DFT (PBEsol) run on CuGaSe2 (space group P42/m) finished: calculated E_gap = 1.50 eV; vs measured: CuGaSe2 (chalcopyrite, I-42d): band gap 1.68 eV (300 K)